Simulation summary

At the DFT (r2SCAN) level, intermetallic CaIr4Ga4 [P4/mmm] shows a net magnetization of 0.0 μB per atom.
At the DFT (r2SCAN) level, iron hydride (FeH2) [I4/mmm] shows a net magnetization of 0.0 μB per atom.
According to r²SCAN+rVV10, rubidium platinum selenide (RbPt2Se3) [R-3m] has a net magnetization of 0.0 μB per atom.
According to DFT (r2SCAN), gadolinium chromium carbide (GdCrC2) [P63/mmc] has a net magnetization of 0.0 μB per atom.
According to r²SCAN+D4, ZnCN2 [R-3m] has a net magnetization of 0.0 μB per atom.
According to DFT (r2SCAN), intermetallic Y2Ni2In [P4/mbm] has a net magnetization of 0.0 μB per atom.
According to DFT (r2SCAN), cesium yttrium fluoride (Cs2YF6) [Fm-3m] has a net magnetization of 0.1 μB per atom.
At the DFT (r2SCAN) level, β-Ga2O3 shows a net magnetization of 0.0 μB per atom.
According to DFT (r2SCAN), intermetallic YFe3Co2 [Imm2] has a net magnetization of 1.8 μB per atom.
According to r²SCAN+rVV10, sodium niobium selenide (NaNbSe2) [P63/mmc] has a net magnetization of 0.0 μB per atom.
At the DFT (r2SCAN) level, intermetallic LiBaBi [Pnma] shows a net magnetization of 0.0 μB per atom.
At the DFT (PBE) level, silver mercury fluoride (AgHgF8) [P-1] shows a net magnetization of 0.0 μB per atom.